First-principles data

Crystal & Space group & Theory & E$_{form}$ [eV per atom] \\
\hline
K$_2$PtSb$_2$ & Cmcm, No. 63 & r2SCAN+rVV10 & -0.55 \\
ScTiNi$_2$ & Fm-3m, No. 225 & DFT-r2SCAN & -0.36 \\